Simulation summary

Task: estimate the DFT (PBE) result for WSO6 (P4/mmm).
Answer: electronic density of states near the Fermi level (within about 0.2 eV) 0.582 states/eV per atom

Q: What does WC give for LiSn3O4 (Cmmm) (pressurized to 20 GPa)?
A: The electronic density of states near the Fermi level (within about 0.2 eV) is 0.250 states/eV per atom.

Q: What does DFT (PBE) give for PtNiGeSi (Pmn21) (+1.6% uniaxial strain along [001], other dimensions held)?
A: The electronic density of states near the Fermi level (within about 0.2 eV) is 0.282 states/eV per atom.

Task: estimate the DFT (PBE) result for CrB-type CaSi (Cmcm).
Answer: electronic density of states near the Fermi level (within about 0.2 eV) 0.451 states/eV per atom and ⟨v_F⟩ 3.735 10⁵ m/s

Task: estimate the BLYP result for InGaSe3 (R-3) (remark: doubtful).
Answer: electronic density of states near the Fermi level (within about 0.2 eV) 0.070 states/eV per atom

Task: estimate the SCAN result for TaVN2 (Pmm2).
Answer: electronic density of states near the Fermi level (within about 0.2 eV) 0.075 states/eV per atom

Task: estimate the DFT (PBE) result for ZrHf2Nb2N5 (Imm2).
Answer: electronic density of states near the Fermi level (within about 0.2 eV) 0.398 states/eV per atom

Task: estimate the DFT (PBEsol) result for Au2PbP2 (Cmcm).
Answer: electronic density of states near the Fermi level (within about 0.2 eV) 0.325 states/eV per atom